DFT results

[RPBE ΔSCF on r2SCAN+rVV10 geometries] bare RuAl(110), C atom (in C6H15NSi; bonded to H, N and 2 C; one of 2 alike) of reacted SiH3(NiPr2) (split into C6H15NSi (on Al and Ru) and 2 × H (on Ru)), coverage 1.00 per nm² (remark: its lab check passed, but had no case like this; other products may be lower): core-level C 1s binding energy (from the Fermi level, calibrated to one measured line) = 285.58 eV
[optB88-vdW//r2SCAN+rVV10] H-terminated Ru(0001) with one H atom in every fcc hollow, reaction MoO2Cl2 → MoOCl2* + O*, slab cell with a surface area of 1.01 nm² (remark: r2SCAN+rVV10 missed its lab check on barriers): activation barrier (from the adsorbed state) = 1.10 eV, transition-state energy (relative to the separated reactants) = 0.60 eV
[scalar-relativistic MP2] free pair of neutral vanadium and rhenium atoms, zero of energy at infinitely separated atoms, lowest electronic state obtained (remark: not checked against measurements; lacks spin-orbit coupling, which matters here): interaction energy (1 Å apart) = 118.1 eV, interaction energy (1.1 Å apart) = 65.52 eV
[PBE0-D3(BJ)/SMD//B3LYP-D4 with no outer waters] complexation equilibrium [Cd(H₂O)₇]²⁺(aq) + C₆H₅O₇³⁻(aq) ⇌ [Cd(C₆H₅O₇)(H₂O)₅]⁻(aq) + 2 H₂O, ligand, in any protonation state: citrate (remark: the same calculation in ωB97M-V/SMD missed its lab check; the method's mean absolute error on like measurements is 8.8 log units): log10 of the binding constant at 25 °C = 16.2
[transition-state theory on HSE06-D3(BJ)//r2SCAN+rVV10] methylated amorphous SiO2 (a model of SiOCH), with 2.8 Si-CH3 and 1.4 OH per nm², reaction [C4H11O3Si]* + Ru(tmm)(CO)3 → [C4H11O3Si]Ru(tmm)(CO)2* + CO (Ru(tmm)(CO)3 = tricarbonyl(trimethylenemethane)ruthenium) at a full inhibitor layer of butyltrihydroxysilane (bound by Si(nBu)(OH)3 → SiC4H11O3* + H*; 2.8 per nm²), 1.45 nm² cell, gas at 10 Pa (remark: not checked against measurements; an unconfirmed saddle; one patch of a glass that a learned potential made; the slab may have a lower form; with estimated vibrations): Arrhenius activation energy of the reaction from the adsorbed state (250 °C) = 1.91 eV, log10 of the rate constant of the reaction from the adsorbed state in s⁻¹ (250 °C) = -5.3, log10 of the reverse rate constant in s⁻¹ (250 °C) = 7.5, log10 of the reaction probability per collision (250 °C) = -18.3
[r2SCAN] rock salt Ga0.75Sc0.25N with In on 4.17% of the cation sites, stress-free, one quasi-random Ga34Sc12In2N48 cell (remark: not checked against measurements): lattice constant a = 4.319 Å
[ωB97M-V on a saddle from the learned potential OrbMol-v2] gas-phase ligand-exchange reaction SnCl₄ + AlI₃ → SnCl₃I + AlClI₂ (remark: not checked against measurements; DFT didn't confirm this saddle): transition-state electronic energy relative to the separated reactants (singlet path) = -35.6 kJ/mol
[r2SCAN+rVV10//rev-vdW-DF2] cyclo[CCHCHCHCHCH](ads) on Ir(211) (remark: the same calculation in rev-vdW-DF2 missed its lab check): formation energy (against CH4(g) and H2(g)) = 4.96 eV
[r2SCAN + T-matrix and Boltzmann transport] 4H-SiC (P63mc), Ca on Si's site, 4H polytype, quasi-cubic (k) Si site, charge +1, 3 unpaired electrons, no free-carrier scattering, 1e20 defects/cm³ (remark: this method missed its lab check on dopants that give free carriers; leaves out scattering by the defect's spin or reorientation): mean phonon-defect scattering rate from the mass change alone (2 THz) = 0.013 ns⁻¹, mean phonon-defect scattering rate from the mass change alone (3 THz) = 0.074 ns⁻¹, mean phonon-defect scattering rate from the mass change alone (4 THz) = 0.27 ns⁻¹, mean phonon-defect scattering rate from the mass change alone (6 THz) = 2.1 ns⁻¹, mean phonon-defect scattering rate from the mass change alone (8 THz) = 17 ns⁻¹, mean phonon-defect scattering rate from the mass change alone (12 THz) = 20 ns⁻¹
[r2SCAN] amorphous In-Ga-Zn oxide (In:Ga:Zn = 1:3:6), O atom (bonded to 2 Ga and 1 Zn; 3.86 Å from the defect) at an O vacancy holding one H (charge -1; as H on metal; the missing O was bonded to 2 Ga and 1 Zn; nearest metals Ga at 1.8 Å, Zn at 2.0 Å, Ga at 2.4 Å, Zn at 2.5 Å and Zn at 3.1 Å) (remark: such values missed their lab check; a learned potential made the glass; it may ionize in a larger cell; metals trap two of the electrons, and in HSE06 such forms are almost never as stable as charge +1): quadrupole coupling C_Q of ¹⁷O = 5.56 MHz, field-gradient asymmetry η = 0.59
[ωB97M-V//ωB97X-D3(BJ)] gaseous XeF, name: xenon monofluoride (remark: spin-contaminated): change in the cation's energy on relaxing from the neutral's geometry = -1.52 eV
[a mean-field microkinetic model on rev-vdW-DF2 (worse than guessing on published processes)] thermal ALD of NiSi2 on Si-terminated NiSi2(111) from NiCp2, then SiH4, then H2, doses: 10 Pa for 2 s then 100 Pa for 10 s then 100 Pa for 10 s, with 5 s purges (remark: this model missed its lab check; growth from the precursor alone may be false; the model has no sink for the precursor's carbon, so any that stays limits growth; self-limited growth, off the film's composition, with solid SiC favoured; not yet steady): net Ni growth per cycle (200 °C) = 0.23 atoms/nm², net Si growth per cycle (200 °C) = 0.12 atoms/nm²
[PBE0-D3(BJ) on r2SCAN+rVV10 geometries] amorphous phosphosilicate with a 1:8 phosphorus-to-silicon atom ratio (represented by Si₃₂P₄O₇₄), reaction P-O + NH3 → P-NH2 + H-O of one molecule with one P-O bond, breaking one 1.58 Å bond, chosen for its low saddle-point energy, between an attacked P with 4 O ligands and a leaving O linking 2 P at an angle of 132° (remark: not checked against measurements; the glass is a bond-switching model; other bonds change too): energy of the molecule beside the bond before it reacts (relative to the free gas and the empty glass) = -0.73 eV
[PBE0-D3(BJ)/SMD//B3LYP-D4] Si-Si bond cleavage in Si(OH)F₂-SiH₃ (a cluster model of silicon) by OH⁻ in aqueous solution, associative attack at 1 molar etchant, with 3 more water molecules included explicitly (remark: this method missed its lab check): Gibbs energy of the reactant complex relative to the separated reactants (25 °C) = -30.9 kJ/mol, Gibbs energy of the first transition state relative to the separated reactants (Si-O forms and 2 H transfers, 25 °C) = 19.2 kJ/mol, Gibbs energy of the intermediate relative to the separated reactants (adduct, 25 °C) = -43.9 kJ/mol, Gibbs energy of the second transition state relative to the separated reactants (Si-Si breaks and H transfer, 25 °C) = 3.8 kJ/mol, Gibbs energy of the product complex relative to the separated reactants (25 °C) = -139.2 kJ/mol
[r2SCAN] 2H-molybdenum disulfide, C atom occupying a S lattice site paired with a F atom occupying a S lattice site (C_S–F_S), 2H polytype, experimental lattice constants, charge state -1 (remark: such values missed their lab check, which had only other elements): initial-state Mo 3d binding-energy shift from the perfect crystal (mean over 2 atoms 1.7 Å from the defect's centre) = -0.37 eV, initial-state Mo 3d binding-energy shift from the perfect crystal (one atom 2.1 Å from the defect's centre) = -0.75 eV, initial-state S 2p binding-energy shift from the perfect crystal (mean over 2 atoms 3.3 Å from the defect's centre) = -0.44 eV, initial-state S 2p binding-energy shift from the perfect crystal (mean over 2 atoms 3.4 Å from the defect's centre) = -0.45 eV, initial-state S 2p binding-energy shift from the perfect crystal (mean over 2 atoms 3.5 Å from the defect's centre, the lower in value of 2 sorts there) = -0.48 eV, initial-state S 2p binding-energy shift from the perfect crystal (mean over 2 atoms 3.5 Å from the defect's centre, the higher in value of 2 sorts there) = -0.34 eV
[HSE06 on r2SCAN+rVV10 geometries] La:ZrO₂ (polar Pca2_1, 12.5% cation substitution, adjacent cation planes ⊥ a filled in sequence, compensating vacancies on 3.12% of O sites), Zr₂₈La₄O₆₂ cell relaxed to zero stress, P reversal in 32 f.u., lowest-energy path obtained with no constraints imposed (remark: not checked against measurements; a more distorted form of the stress-free polar phase is lower): switching barrier = 66.6 meV per formula unit
[r2SCAN+rVV10 on rescaled rev-vdW-DF2 geometries] substitutional Cu at the Ni site 5.0 Å below the Ni/Si-terminated NiSi(010) surface, axis convention b < a < c (remark: the same calculation in rev-vdW-DF2 missed its lab check on pure metals): substitution energy (Cu taken from solid Cu, Ni returned to ferromagnetic solid Ni) = 1.31 eV
[ωB97X-D3(BJ)] gaseous Ir(O2CH)3⁺, doublet, cation of: tris(formato)iridium: zero-point energy = 2.051 eV
[harmonic transition-state theory on optB88-vdW//rev-vdW-DF2] *C₂H₅ → *CH₃ + *CH₂ on the Al-terminated (110) facet of Al₃Ti (remark: the same calculation in rev-vdW-DF2 missed its lab check on barriers): log10 of the forward rate constant in s⁻¹ (200 °C) = -4.1, log10 of the forward rate constant in s⁻¹ (300 °C) = -1.1, log10 of the forward rate constant in s⁻¹ (400 °C) = 1.0, log10 of the backward rate constant in s⁻¹ (300 °C, per site at unit coverages) = -1.8
[PBEsol (partly with r2SCAN force constants) + T-matrix and Boltzmann transport] diamond (carbon), vacancy on C's site, N_defect = 1e20 cm^-3, charge state +2, free-carrier scattering omitted (remark: the same calculation in r2SCAN missed its lab check on dopants that give free carriers; from a small supercell, whose images affect the defect strongly; a lower structure may have been missed; this charge state may not be the stable one): lattice thermal conductivity at 300 K (free paths limited by boundaries to 20 nm) = 59.2 W/(m K), lattice thermal conductivity at 300 K (free paths limited by boundaries to 100 nm) = 146 W/(m K), lattice thermal conductivity at 300 K (free paths limited by boundaries to 1000 nm) = 297 W/(m K)
[transition-state theory on RPBE//r2SCAN+rVV10] amorphous HfO₂ surface with an F coverage of 6.7 nm⁻², ligand transfer F* + SiBr4 → Br* + SiFBr3, which hands Br to a top Hf atom (originally bonded to 5 F and 1 O), A = 1.19 nm² per surface cell (remark: r2SCAN+rVV10 missed its lab check on barriers; a higher saddle may lie on the way; one patch of a glass that a learned potential made; the barrier may be largely the molecule's release from another site; the surface is metastable, as it has a lower form): log10 of the rate of crossing the barrier in s⁻¹ (from the gas at 1 Torr, per free site, 150 °C) = -14.6, log10 of the rate of crossing the barrier in s⁻¹ (from the gas at 1 Torr, per free site, 250 °C) = -11.9, log10 of the rate of crossing the barrier in s⁻¹ (from the gas at 1 Torr, per free site, 350 °C) = -10.0
[HSE06] wurtzite zinc oxide (P6₃mc), As atom occupying an O lattice site (As_O), charge +1, spin 1, about C1 symmetry, nucleus: O with 4 Zn at 1.94 to 1.99 Å, 3.3 Å from the atom with the most spin: isotropic ¹⁷O hyperfine coupling a = -12.4 MHz, axial ¹⁷O hyperfine coupling b (A∥ = a + 2b) = -5.11 MHz, quadrupole coupling eQVzz/h of ¹⁷O = -0.79 MHz, field-gradient asymmetry η = 0.65, net spin on the atom (in its Voronoi cell) = 0.062 electrons, net s spin on the atom (in its PAW sphere) = 0.003 electrons
[transition-state theory on r2SCAN+rVV10] OH-covered wurtzite CoO(0001) (5.7 bridging OH/nm²) as a model for the native oxide on Co, reaction O-H* + HfCl4 → O-HfCl3* + HCl at a full inhibitor layer of acetic acid (bound by AcOH + OH* → C2H3O2* + H2O; 5.7 per nm²), less one molecule per cell,, surface cell area 1.40 nm², p = 10 Pa (remark: not checked against measurements; from a constrained structure, not a true saddle; the products lie above the transition state; with estimated vibrations): log10 of the net rate per site in s⁻¹, ignoring competing reactions (150 °C) = -1.4, log10 of the net rate per site in s⁻¹, ignoring competing reactions (250 °C) = 1.9, log10 of the net rate per site in s⁻¹, ignoring competing reactions (350 °C) = 3.8
[ωB97X-D3(BJ)] gaseous P2H4, name: diphosphane: Hirshfeld charge on each PH2 group = 0.00 e
[r2SCAN] Si₄O₅N₂ on Si(001), Si dangling bond (backed by three Si, a model of the Pb1 centre) near the interface, 1.0 Å into the Si from interface 2, total charge 0, reaction: Si• + H2 → Si-H + H (remark: one path at one site in one model; the released atom ends up bonded, not free; only H's modes are counted; the same calculation in HSE06 missed its lab check): zero-point correction to the forward barrier (with hydrogen) = -0.125 eV, zero-point correction to the forward barrier (with deuterium) = -0.089 eV, zero-point correction to the reverse barrier (with hydrogen) = -0.129 eV, zero-point correction to the reverse barrier (with deuterium) = -0.091 eV, zero-point correction to the reaction energy (with hydrogen) = 0.004 eV, zero-point correction to the reaction energy (with deuterium) = 0.003 eV
[PBEsol] cubic molybdenum (Im-3m), randomly placed Si atoms on Mo sites, concentration of 6.0 per 100 host sites: root-mean-square displacement of the atoms from their lattice sites = 0.03 Å, largest principal strain against the perfect crystal at equal volume (in any cell, uncertain by up to 2 points) = 0.1 %
[HSE06 (relaxed in HSE06)] interstitial O in amorphous InGaZnO4, at a site where it rests at charge 0 as a peroxide ion, with O bonded to In at 2.22 Å, and O bonded to Ga at 1.92 Å, Ga at 2.08 Å, In at 2.39 Å (remark: a learned potential made the glass; not checked against measurements, and a related check on crystals missed; one site in one model; includes a lasting rearrangement of the glass): effective correlation energy U = -0.25 eV
[LDA] wurtzite GaN with Y on 33.3% of the cation sites, (0001) film at 0% biaxial strain, one quasi-random Ga32Y16N48 cell, lowest unconstrained path found for polarization reversal in 48 formula units (remark: not checked against measurements): switching barrier = 52.2 meV per formula unit
[RPBE on rescaled r2SCAN geometries] tetragonal titanium aluminide (P4/mmm), free-standing 0.7 nm thick (110) film, indices of the four-atom cell, 5 atomic layers, both faces Al-terminated, 300 K, current along [001] (remark: not checked against measurements; functionals differ widely on its moments): ballistic conductance per width (Fermi level shifted by -0.2 eV) = 3.81 G₀/nm, ballistic conductance per width (Fermi level shifted by -0.1 eV) = 4.17 G₀/nm, ballistic conductance per width (Fermi level shifted by +0.1 eV) = 6.49 G₀/nm, ballistic conductance per width (Fermi level shifted by +0.2 eV) = 6.88 G₀/nm
[LAK on r2SCAN geometries] 4H polytype of SiC (P6₃mc) in which germanium occupies 1.56% of the carbon sites (7.6×10²⁰ dopants per cm³), periodic supercell, dopant charge state q = 0, k site next to 4 Si, undoped r2SCAN cell parameters, site point group 3m, SOC not included (remark: not checked against measurements; another form is close in energy, and other methods may prefer it; the valence band edge is ill-defined): calculated mean energy of the Ge p level in the gap (above the valence band edge) = 0.020 eV, calculated bottom of the Ge p level in the gap (above the valence band edge) = -0.08 eV, calculated top of the Ge p level in the gap (above the valence band edge) = 0.20 eV, filling of the Ge p level in the gap = 100 %, share on Ge of the Ge p level in the gap = 27 %
[PBEsol] interstitial F at the Σ3 (112)[1-10] symmetric tilt grain boundary in CsCl-type NiAl, 1.24 solute atoms per nm² (remark: not checked against measurements): segregation energy from the same sort of site in bulk NiAl (negative if bound) (most stable site) = -0.80 eV
[HSE06 on r2SCAN geometries] ZnO (P63mc) with In on 2.08% of the Zn sites (8.8×10²⁰ cm⁻³), periodic array of neutral dopants, at the undoped r2SCAN lattice, no spin-orbit coupling (remark: this method missed its lab check): rise of the absorption edge (undoped host with as many electrons in rigid bands) = 1.134 eV, optical effective mass (undoped host with as many electrons in rigid bands) = 0.419 m_e, unscreened plasma energy (undoped host with as many electrons in rigid bands) = 1.70 eV